Simulation summary

Q: What does HSE06+D3(BJ) give for TaNb3Se2 [P4mm] (+3% biaxial strain in the (001) plane, other dimensions held)?
A: The calculated electronic band gap is 0.00 eV.

Task: estimate the LDA result for Cd2STe [P-4m2] (+2.4% uniaxial strain along [100]).
Answer: average volume per atom 28.5 Å³/atom

Task: estimate the LDA result for TaVRu2 [P4/mmm].
Answer: calculated electronic band gap 0.00 eV

Task: estimate the r²SCAN-L result for InCu6Cd [No. 187].
Answer: average volume per atom 14.0 Å³/atom